Relaxed structures from a DFT study of Hf on Si's site near the interface of orthorhombic Hf0.5Zr0.5O2(100) on amorphous SiO2

They can include metastable forms and reference structures, such as a clean host or a free molecule. Learned potentials proposed many of the starting structures, and made any amorphous part.

A periodic cell (Hf26O174Si36Zr25, charge -1, net moment 1 μB), relaxed in HSE06:
261
Lattice="11.3069 0 0 0.0483 11.343 0 0 0 25.8547" pbc="T T T"
O 9.643 8.039 0.041
O 8.399 5.859 0.057
O 2.847 5.989 0.062
O 11.257 10.135 0.085
O 6.704 0.971 0.193
O 4.862 7.633 0.213
O 9.268 1.788 0.321
O 7.202 8.794 0.253
O 4.898 4.154 0.403
O 2.479 10.936 0.387
O 0.224 6.495 0.477
Zr 2.361 1.789 0.95
Zr 9.12 4.072 0.861
Zr 11.275 8.436 1.221
Hf 3.526 9.308 1.152
Hf 1.361 5.013 1.276
Zr 4.631 5.853 1.286
Zr 6.811 10.62 1.327
Hf 10.446 0.508 1.424
Hf 5.875 2.754 1.357
Hf 8.206 7.355 1.417
O 4.191 1.6 1.791
O 10.95 3.853 1.822
O 8.77 10.702 1.765
O 1.852 8.384 1.912
O 6.496 6.275 1.956
O 0.883 1.046 2.447
O 7.608 3.292 2.439
O 5.262 10.032 2.422
O 1.998 3.308 2.519
O 3.043 5.513 2.523
O 8.816 5.601 2.624
O 9.883 7.872 2.592
O 4.135 7.832 2.7
O 11.01 10.159 2.693
O 6.423 0.974 2.757
O 5.223 4.077 2.98
O 7.457 8.719 2.955
O 2.976 10.688 3.007
O 9.768 1.637 3.059
O 0.707 6.167 3.052
Zr 4.558 0.474 3.632
Zr 0.174 2.821 3.605
Zr 7.03 5.091 3.656
Zr 2.398 7.339 3.703
Zr 9.247 9.665 3.737
Hf 7.912 1.798 4.017
Hf 3.412 4.033 4.033
Hf 10.245 6.273 4.048
Hf 5.642 8.543 3.987
Hf 1.214 10.863 3.995
O 3.514 1.977 4.478
O 10.313 4.219 4.525
O 5.821 6.512 4.522
O 1.254 8.795 4.525
O 8.103 11.093 4.526
O 0.484 1.266 5.019
O 5.051 10.314 5.027
O 7.268 3.537 5.061
O 2.771 5.779 5.077
O 9.546 8.069 5.07
O 1.661 3.527 5.242
O 8.453 5.794 5.248
O 6.178 1.268 5.338
O 3.928 8.057 5.286
O 10.709 10.352 5.274
O 9.158 2.008 5.724
O 4.668 4.234 5.708
O 0.18 6.527 5.721
O 6.961 8.806 5.664
O 2.482 11.089 5.685
Zr 2.283 1.788 6.3
Zr 9.078 4.054 6.321
Zr 4.567 6.315 6.309
Zr 0.045 8.607 6.305
Zr 6.842 10.87 6.293
Hf 10.338 0.62 6.618
Hf 8.098 7.403 6.619
Hf 3.631 9.672 6.627
Hf 5.833 2.858 6.678
Hf 1.332 5.115 6.662
O 6.405 6.233 7.128
O 1.899 8.573 7.131
O 4.109 1.734 7.193
O 10.924 3.979 7.157
O 8.66 10.822 7.169
O 0.812 1.105 7.584
O 7.603 3.422 7.717
O 3.108 5.659 7.667
O 9.868 7.941 7.65
O 5.392 10.224 7.655
O 11.008 10.206 7.831
O 1.954 3.392 7.949
O 8.755 5.674 7.851
O 4.243 7.974 7.873
O 6.501 1.15 7.975
O 0.73 6.284 8.325
O 7.497 8.564 8.316
O 9.751 1.764 8.376
O 5.206 3.965 8.395
O 3.055 10.824 8.357
Zr 6.939 5.203 8.942
Zr 2.472 7.421 8.883
Zr 9.199 9.717 8.895
Zr 4.741 0.624 8.973
Zr 0.133 2.901 8.972
Hf 1.206 10.836 9.14
Hf 10.188 6.378 9.223
Hf 5.685 8.688 9.299
Hf 7.923 1.924 9.363
Hf 3.41 4.025 9.357
O 1.224 8.793 9.649
O 5.676 6.604 9.688
O 10.342 4.37 9.813
O 8.282 11.259 9.946
O 3.535 1.961 9.981
O 0.618 1.222 10.103
O 2.717 5.819 10.238
O 9.599 8.153 10.243
O 5.135 10.45 10.258
O 7.201 3.685 10.374
O 8.35 5.992 10.409
O 10.709 10.38 10.354
O 3.868 8.195 10.542
O 6.195 1.418 10.629
O 1.62 3.532 10.647
O 7.022 8.962 10.918
O 0.063 6.608 10.985
O 9.194 2.189 11.066
O 4.641 4.312 11.051
O 2.272 10.87 11.105
Zr 4.438 6.401 11.44
Zr 0.135 8.685 11.434
Zr 2.179 1.564 11.508
Hf 10.005 0.431 11.649
Zr 8.938 4.254 11.593
Zr 6.747 10.955 11.681
Hf 1.19 5.262 11.849
Hf 8.241 7.56 11.844
Hf 5.941 3.078 12.105
O 6.353 6.417 12.174
O 1.81 8.297 12.312
Hf 3.362 9.523 12.297
O 10.87 4.004 12.51
O 0.284 1.496 12.603
O 8.465 11.155 12.575
O 2.971 5.846 12.816
O 9.905 8.219 12.879
O 10.979 10.363 12.943
O 3.469 1.037 12.968
O 6.095 1.302 13.136
O 8.727 5.915 13.079
O 5.161 10.435 13.081
O 4.583 7.8 13.156
O 1.891 3.296 13.291
O 7.389 3.905 13.324
Si 0.281 2.889 13.398
O 7.251 8.384 13.486
O 4.54 3.465 13.575
Si 6.078 7.327 13.555
Si 4.796 0.552 13.772
O 0.777 5.885 13.772
Si 10.349 9.312 14.009
Si 7.754 5.26 14.206
O 2.724 9.904 14.174
Si 2.255 6.163 14.306
Si 3.175 3.556 14.374
O 6.442 6.161 14.657
O 10.996 2.691 14.838
O 0.311 8.777 14.84
O 9.217 9.614 15.129
O 2.886 4.935 15.161
O 2.521 7.477 15.186
Si 1.888 8.974 15.169
O 4.769 0.701 15.404
O 2.904 2.417 15.497
O 8.596 5.056 15.574
O 0.36 0.324 15.959
Si 11.068 1.798 16.169
Si 4.14 1.866 16.365
O 9.541 7.384 16.509
O 9.53 1.638 16.628
O 5.146 3.145 16.553
Si 9.264 8.978 16.626
O 1.814 9.602 16.691
Si 9.389 5.802 16.775
O 10.792 5.036 17.026
Si 0.577 10.542 17.134
O 0.594 2.671 17.241
O 7.861 9.197 17.449
O 10.489 9.729 17.388
O 7.543 3.094 17.494
Si 6.058 3.602 17.803
O 3.68 1.436 17.871
Si 8.788 2.203 17.937
Si 11.171 3.849 18.067
O 6.12 5.188 18.167
O 8.671 5.594 18.201
O 0.809 0.064 18.485
O 9.865 3.126 18.74
O 8.235 0.936 18.75
Si 7.201 8.956 18.921
O 5.494 2.814 19.092
Si 7.342 5.836 19.051
O 0.868 4.401 19.177
O 5.607 9.18 19.178
O 7.347 7.411 19.328
Si 4.203 1.883 19.354
O 1.566 6.969 19.467
O 0.623 9.358 19.904
O 7.95 9.949 19.955
Si 0.4 10.946 19.966
Si 8.563 0.07 20.062
O 4.668 0.575 20.153
Si 1.406 5.519 20.173
O 3.221 8.953 20.186
Si 1.753 8.322 20.336
O 10.178 11.259 20.253
O 3.211 2.648 20.408
O 7.376 5.095 20.48
Si 4.789 8.918 20.564
O 2.851 5.157 20.766
O 1.159 0.322 21.144
O 8.028 0.916 21.301
O 5.141 7.525 21.322
O 5.096 4.101 21.409
O 0.409 5.638 21.438
Si 3.525 3.876 21.458
Si 4.72 0.234 21.738
O 5.152 10.017 21.701
Si 6.563 4.595 21.78
O 1.419 8.008 21.888
O 7.362 3.314 22.351
O 3.33 0.456 22.474
O 5.777 1.169 22.517
Si 7.296 1.706 22.466
Si 0.512 6.834 22.529
Si 1.739 0.596 22.615
O 6.356 5.802 22.848
Si 5.331 7.068 22.87
O 3.094 3.77 23.021
O 10.331 7.1 23.039
O 1.32 2.046 23.197
O 3.898 6.773 23.555
O 1.281 10.831 23.693
O 8.082 1.33 23.824
O 6.058 8.225 23.755
O 1.326 6.448 23.89
Si 2.354 2.882 24.18
Si 2.692 7.009 24.65
Hf 10.114 6.331 24.873
O 3.255 1.813 24.974
O 10.216 4.382 25.119
O 2.54 8.503 25.225
Si 7.897 1.812 25.33
Si 5.812 8.666 25.274
Si 1.159 10.996 25.283
O 1.745 3.586 25.569
O 7.37 3.299 25.662
O 5.155 10.082 25.683
O 0.559 1.118 25.769

A periodic cell (Hf51O348Si73Zr50, charge +2), relaxed in HSE06:
522
Lattice="11.3553 11.343 0 -11.2586 11.343 0 0 0 25.8547" pbc="T T T"
O 0.644 12.417 0
O -2.511 17.055 0.027
O 2.882 17.195 0.02
O 2.936 5.985 0.1
O -1.575 7.962 0.081
O -0.012 21.547 0.077
O -6.459 7.637 0.215
O 5.022 7.619 0.177
O -4.096 8.802 0.207
O 0.006 10.098 0.152
O 2.599 10.915 0.243
O -4.518 12.36 0.179
O 6.85 12.398 0.168
O 0.431 6.788 0.252
O 7.336 8.799 0.25
O -1.953 13.192 0.296
O 9.418 13.222 0.3
O 5.111 15.573 0.334
O -8.837 10.921 0.401
O -6.376 15.45 0.391
O 0.366 17.885 0.526
Hf 1.146 4.972 0.918
Hf 3.647 9.176 0.907
Zr -8.849 13.16 0.949
Zr -2.158 4.141 0.954
Zr -2.152 15.362 1.059
Hf -7.768 9.331 1.178
Zr 0.089 19.858 1.205
Zr 4.662 5.81 1.297
Zr -4.503 10.643 1.291
Zr 6.855 10.671 1.278
Zr 2.466 12.837 1.252
Hf -5.369 14.098 1.345
Hf 6.029 14.171 1.316
Zr 4.723 17.196 1.26
Hf -3.094 7.402 1.385
Zr 0.035 8.447 1.353
Hf -0.847 11.857 1.426
Hf 10.536 11.901 1.43
Hf 1.434 16.411 1.392
Hf -2.959 18.658 1.365
O -2.549 10.717 1.744
O 4.392 13.022 1.739
O 8.805 10.741 1.754
O -7.031 12.933 1.792
O -0.277 15.222 1.787
O -4.647 17.533 1.838
O -0.365 3.796 1.872
O -4.735 6.245 1.877
O 1.957 8.632 1.905
O 1.921 19.733 1.981
O 2.016 3.393 2.437
O -6.028 10.077 2.421
O 5.283 10.121 2.388
O -3.605 14.674 2.421
O 7.747 14.693 2.427
O 0.935 1.074 2.462
O 0.826 12.435 2.493
O 2.074 14.629 2.535
O 3.145 16.88 2.538
O -1.316 19.213 2.549
O -2.434 5.624 2.585
O 3.123 5.592 2.595
O -1.484 7.936 2.611
O 4.207 7.884 2.595
O -2.387 16.932 2.637
O -7.132 7.863 2.715
O -0.321 10.21 2.747
O 6.579 12.369 2.732
O -0.211 21.52 2.686
O -4.805 12.355 2.756
O 0.669 6.413 2.863
O -3.862 8.743 2.925
O 7.508 8.677 2.912
O 2.94 11.188 2.93
O -8.304 10.693 3.023
O -1.518 13.061 3.034
O -5.994 15.437 2.96
O 5.323 15.461 2.955
O -1.491 1.641 3.083
O 0.804 17.462 3.088
Zr 0.256 2.848 3.615
Zr 2.464 7.37 3.607
Zr -6.679 11.851 3.64
Zr 4.73 11.919 3.632
Zr 0.238 14.191 3.649
Zr -4.244 5.136 3.66
Zr 9.268 9.685 3.705
Zr -4.222 16.477 3.66
Zr 2.506 18.717 3.742
Zr -2.075 9.688 3.762
Hf 5.675 8.608 3.932
Hf 3.414 4.096 3.998
Hf -1.016 6.325 4.032
Hf -5.641 8.593 3.991
Hf -10.064 10.888 4.003
Hf 1.234 10.903 4.011
Hf -3.337 13.162 4.036
Hf 8.034 13.166 4.015
Hf 3.518 15.408 4.05
Hf -0.986 17.653 4.07
O -0.926 4.279 4.516
O -5.45 6.553 4.501
O 5.84 6.56 4.452
O 1.315 8.852 4.506
O -3.193 11.137 4.543
O 8.137 11.106 4.518
O -7.744 13.354 4.453
O 3.668 13.401 4.518
O -0.926 15.593 4.531
O 1.334 20.159 4.548
O 0.518 1.293 5.031
O -6.232 10.345 5.038
O 5.067 10.365 4.986
O 0.551 12.643 5.027
O -3.968 14.914 5.046
O 7.362 14.913 5.041
O 2.763 5.841 5.077
O -1.722 8.103 5.079
O 2.854 17.145 5.099
O -1.684 19.444 5.053
O 1.688 3.568 5.22
O -2.823 5.838 5.228
O 3.964 8.104 5.221
O 1.739 14.896 5.246
O -2.78 17.174 5.242
O -7.356 8.085 5.297
O -0.583 10.388 5.298
O -5.074 12.646 5.346
O 6.275 12.64 5.333
O -0.524 21.726 5.272
O 6.977 8.839 5.633
O 0.215 6.565 5.691
O -4.296 8.849 5.653
O -8.8 11.119 5.696
O 2.502 11.126 5.684
O -2.075 13.384 5.735
O 9.249 13.392 5.739
O -6.568 15.63 5.684
O 4.779 15.633 5.713
O 0.253 17.896 5.732
Zr -2.192 4.097 6.307
Zr 4.573 6.365 6.271
Zr 0.086 8.647 6.287
Zr -4.453 10.907 6.309
Zr 6.874 10.889 6.284
Zr -8.95 13.164 6.288
Zr 2.369 13.161 6.304
Zr -2.164 15.428 6.327
Zr 4.644 17.694 6.322
Zr 0.121 19.99 6.305
Hf 1.363 5.155 6.649
Hf -3.175 7.443 6.617
Hf -7.659 9.703 6.639
Hf 3.657 9.702 6.6
Hf -0.904 11.99 6.636
Hf 10.42 11.99 6.619
Hf -3.147 18.786 6.603
Hf -5.42 14.242 6.666
Hf 5.921 14.23 6.674
Hf 1.411 16.484 6.672
O -4.869 6.272 7.129
O 1.934 8.602 7.123
O -4.838 17.602 7.095
O -0.359 4.014 7.166
O -2.632 10.866 7.192
O 8.681 10.862 7.173
O -7.13 13.115 7.192
O 4.189 13.124 7.199
O -0.316 15.355 7.17
O 1.968 19.942 7.152
O 0.833 1.148 7.59
O -1.402 7.976 7.647
O 5.409 10.263 7.628
O 0.878 12.496 7.584
O -1.371 19.313 7.64
O 3.142 5.692 7.658
O -5.899 10.252 7.656
O -3.644 14.793 7.708
O 7.681 14.801 7.713
O 3.19 17.027 7.686
O -2.53 5.711 7.85
O 4.276 8.006 7.836
O -0.274 10.239 7.837
O -2.496 17.052 7.847
O -0.231 21.58 7.834
O 1.984 3.42 7.93
O -7.038 8.002 7.885
O 2.036 14.76 7.945
O -4.741 12.523 7.982
O 6.573 12.53 7.985
O 0.76 6.301 8.32
O -3.783 8.597 8.32
O 7.514 8.607 8.295
O 3.075 10.855 8.344
O 0.809 17.632 8.345
O -1.531 1.786 8.41
O -8.236 10.848 8.372
O -1.487 13.135 8.41
O -6.023 15.332 8.403
O 5.299 15.336 8.413
Zr -4.361 5.238 8.933
Zr 2.508 7.454 8.869
Zr -2.078 9.754 8.901
Zr 9.218 9.76 8.897
Zr -4.324 16.579 8.915
Zr 2.55 18.794 8.901
Zr 0.179 2.905 8.955
Zr -6.509 12.001 8.974
Zr 4.797 12.007 8.966
Zr 0.231 14.249 8.961
Hf 1.233 10.841 9.149
Hf -1.086 6.434 9.189
Hf -10.084 10.837 9.16
Hf -1.048 17.776 9.188
Hf -5.597 8.719 9.305
Hf 5.702 8.73 9.279
Hf 3.422 4.046 9.354
Hf -3.325 13.284 9.36
Hf 7.987 13.293 9.363
Hf 3.481 15.397 9.367
O 1.221 8.789 9.64
O -5.596 6.629 9.693
O 5.71 6.64 9.663
O 1.261 20.13 9.661
O -0.988 4.376 9.824
O -0.943 15.718 9.823
O -2.991 11.301 9.98
O 8.312 11.307 9.966
O -7.713 13.331 10.002
O 3.595 13.336 9.993
O 0.643 1.238 10.099
O 0.699 12.583 10.087
O 2.737 5.846 10.233
O -1.698 8.175 10.233
O -6.126 10.488 10.241
O 5.167 10.491 10.234
O -1.657 19.52 10.222
O 2.786 17.191 10.26
O -2.882 5.992 10.416
O -0.58 10.401 10.366
O -3.951 15.067 10.394
O 7.357 15.072 10.413
O -2.845 17.334 10.397
O -0.542 21.742 10.366
O 3.895 8.222 10.511
O 1.617 3.562 10.624
O -7.409 8.222 10.559
O -5.058 12.813 10.628
O 6.251 12.818 10.642
O 1.661 14.908 10.63
O -4.269 8.98 10.94
O 7.033 8.993 10.913
O 0.025 6.577 11
O -6.583 15.679 11.03
O 0.051 17.919 11.014
O -2.138 2.241 11.14
O -9.043 10.864 11.12
O 2.278 10.871 11.102
O -2.096 13.576 11.14
O 4.716 15.674 11.054
Zr 4.454 6.43 11.426
Zr 0.136 8.686 11.439
Zr -2.265 4.303 11.51
Zr -9.084 12.909 11.522
Zr 2.226 12.914 11.514
Zr -2.222 15.644 11.496
Zr 4.503 17.772 11.465
Zr 0.167 20.03 11.456
Zr -4.568 10.979 11.692
Zr 6.732 10.99 11.69
Hf -1.28 11.77 11.672
Hf 10.031 11.78 11.668
Hf -3.032 18.93 11.824
Hf 1.24 5.29 11.851
Hf -3.067 7.58 11.851
Hf 1.276 16.635 11.865
O 6.377 6.426 12.13
Hf -5.363 14.405 12.105
Hf 5.947 14.413 12.136
O -4.924 6.419 12.159
O 1.829 8.259 12.268
Hf -7.973 9.524 12.343
Hf 3.356 9.524 12.305
O 1.855 19.604 12.291
O -0.431 4.023 12.498
O -0.399 15.358 12.507
O 0.269 1.511 12.597
O -2.855 11.144 12.6
O 8.445 11.162 12.588
O 0.324 12.848 12.579
O 3.02 5.835 12.819
O 3.043 17.198 12.845
O -1.395 8.194 12.878
O -0.338 10.346 12.941
O -1.389 19.566 12.876
O -0.31 21.702 12.941
O -2.53 5.827 13.018
O -7.804 12.334 12.969
O 3.506 12.36 12.966
O -2.496 17.179 12.982
O 4.607 7.789 13.141
O -6.145 10.407 13.079
O 5.161 10.425 13.076
O -5.19 12.626 13.131
O -6.693 7.773 13.193
O 6.113 12.638 13.154
O -3.826 15.191 13.207
O 7.493 15.187 13.239
O 1.891 3.29 13.275
O 1.927 14.646 13.28
Si 0.276 2.899 13.403
Si 0.317 14.229 13.399
Si 6.093 7.289 13.544
O -4.015 8.324 13.528
O 7.274 8.335 13.503
Si -5.2 7.279 13.577
O -6.739 14.77 13.551
O 4.562 14.793 13.578
O 0.82 5.872 13.767
Si -6.476 11.859 13.782
Si 4.82 11.87 13.793
O 0.836 17.218 13.775
Si -0.946 9.284 14.019
Si -0.96 20.663 14.02
Si -3.479 16.537 14.127
Si -3.504 5.183 14.172
O -8.631 9.879 14.195
O 2.718 9.883 14.162
Si 2.296 6.143 14.315
Si 2.305 17.5 14.338
Si 3.166 3.522 14.384
Si 3.198 14.877 14.397
O -4.827 6.063 14.618
O -4.803 17.411 14.583
O -0.31 2.72 14.842
O 0.335 8.735 14.813
O -0.274 13.998 14.831
O 0.311 20.099 14.822
O -2.073 9.574 15.135
O 9.156 9.653 15.114
O 2.909 4.906 15.163
O 2.563 7.462 15.18
Si 1.902 8.947 15.176
O 2.925 16.259 15.181
O 2.531 18.819 15.221
Si 1.874 20.309 15.204
O -6.513 11.994 15.405
O 4.767 12.006 15.419
O -2.667 4.992 15.538
O -8.377 13.715 15.485
O 2.894 13.711 15.479
O -2.624 16.354 15.476
O 0.219 0.322 15.958
O 0.439 11.652 15.99
Si -0.338 1.815 16.176
Si -0.181 13.122 16.183
Si -7.142 13.163 16.365
Si 4.112 13.161 16.386
O -1.824 18.745 16.4
O -1.779 7.328 16.508
O -6.131 14.438 16.51
O 5.087 14.462 16.543
Si -2.033 8.927 16.632
O -1.71 12.93 16.649
O 9.454 13.062 16.564
Si -2.121 20.33 16.609
O 1.826 9.571 16.688
Si -1.891 17.16 16.687
O 1.755 20.964 16.705
Si -1.959 5.752 16.8
O -0.477 16.421 16.963
O -0.567 5.002 17.131
Si 0.589 10.506 17.149
Si 0.494 21.889 17.138
O 0.633 14.042 17.229
O 0.492 2.638 17.289
O -3.441 9.144 17.435
O 7.724 9.197 17.424
O -0.8 9.68 17.382
O -3.712 14.409 17.407
O -0.886 21.049 17.389
O 7.434 14.387 17.556
Si -5.197 14.904 17.743
Si 5.963 14.964 17.804
O 3.663 12.728 17.895
O -7.585 12.751 17.874
Si -2.473 13.548 17.926
Si 8.711 13.511 17.922
Si -0.11 15.241 18.021
O -5.174 16.493 18.075
O 6.049 16.565 18.078
O -2.632 16.973 18.093
Si -0.251 3.783 18.157
O -2.765 5.536 18.175
O 0.884 11.332 18.516
O -10.605 11.424 18.483
O 8.236 12.18 18.681
O -1.417 14.523 18.694
O -1.583 3.062 18.768
O -3.028 12.316 18.791
Si -4.073 8.925 18.922
Si 7.021 8.951 18.895
Si -3.963 17.173 18.943
Si -4.096 5.81 19.022
O -5.718 14.116 19.05
O 5.327 14.274 19.115
O 0.883 15.823 19.125
O 7.186 7.394 19.232
O -5.654 9.207 19.186
O 5.424 9.18 19.22
O -3.992 7.376 19.345
Si -7.018 13.21 19.339
O 0.677 4.271 19.358
Si 4.111 13.25 19.388
O 1.667 18.376 19.416
O 1.259 6.854 19.663
O -3.245 9.902 19.91
O 7.782 9.922 19.943
O 0.663 20.711 19.895
O 0.503 9.316 19.994
Si 0.391 10.911 19.995
Si 8.51 11.356 20.034
Si 0.344 22.281 19.969
O -8.062 9.05 20.129
Si -2.678 11.401 20.064
Si 1.468 16.929 20.104
O -6.557 11.909 20.15
O 10.063 11.137 20.287
O -1.101 11.372 20.289
O 4.652 12.017 20.262
O -3.823 16.405 20.349
Si 1.846 19.726 20.289
O -4.209 5.02 20.425
Si 1.159 5.401 20.369
O 3.041 8.708 20.38
O -7.978 14.012 20.386
O 3.042 13.983 20.393
Si 1.512 8.201 20.525
Si -6.505 8.945 20.546
Si 4.631 8.871 20.62
O 2.908 16.522 20.692
O 2.631 5.098 20.93
O -10.213 11.695 21.134
O 1.288 11.574 21.152
O 7.992 12.264 21.239
O -6.251 7.53 21.306
O 5.21 7.535 21.339
O -3.307 12.127 21.334
O -6.18 15.684 21.257
Si 3.558 3.9 21.434
O 0.48 17.066 21.387
Si 3.374 15.19 21.459
O 4.956 15.241 21.631
Si -4.654 15.951 21.646
O 0.173 5.505 21.657
O -6.119 10.012 21.707
Si -6.542 11.561 21.732
O 4.873 10.015 21.752
Si 4.686 11.609 21.831
Si 6.432 15.857 21.782
O 1.556 19.399 21.858
O 1.036 7.937 22.056
O -3.957 14.611 22.202
O 7.316 14.624 22.33
O -7.971 11.729 22.406
Si -4.009 13.022 22.434
Si 7.322 13.017 22.462
Si 0.576 18.274 22.453
Si -9.548 11.932 22.569
Si 1.738 11.91 22.643
O 3.346 12.007 22.639
O 5.85 12.378 22.641
O -5.533 12.511 22.56
O -5.097 5.755 22.814
Si 0.454 6.617 22.805
Si 5.524 7.03 22.838
Si -6.06 7.056 22.845
O -4.688 17.136 22.758
O 2.693 15.166 22.945
O 3.329 3.647 23.024
O -0.909 18.551 22.985
O 1.383 2.062 23.16
O 1.11 13.277 23.259
O 4.165 6.644 23.607
O 3.86 18.132 23.555
O -0.883 6.781 23.692
O -5.305 8.194 23.738
O 6.261 8.196 23.715
O 1.268 10.773 23.709
O -10.047 10.857 23.69
O 1.656 6.199 23.791
O 8.217 12.727 23.788
O -3.174 12.757 23.798
O 1.274 17.878 23.905
Si 2.485 2.811 24.122
Si 1.876 14.408 24.135
Si 2.885 6.887 24.587
Si 2.696 18.319 24.685
Hf -0.911 17.773 24.817
O -0.571 15.649 24.88
O -7.957 13.069 24.979
O 2.75 8.421 25.088
O 0.82 15.365 25.115
Si 5.987 8.641 25.219
Si -5.507 8.659 25.249
Si -1.083 6.454 25.277
Si -10.138 11.047 25.274
Si 1.165 10.972 25.292
Si -3.338 13.217 25.304
Si 8.054 13.226 25.289
O 2.522 19.784 25.329
O 2.755 13.935 25.398
O 1.847 3.559 25.477
O -0.597 4.817 25.54
O 5.311 10.069 25.597
O 7.565 14.73 25.634
O -6.153 10.079 25.683
O -3.832 14.705 25.682
O 0.603 1.171 25.782
O -2.644 5.899 25.82
O -1.524 19.376 25.83
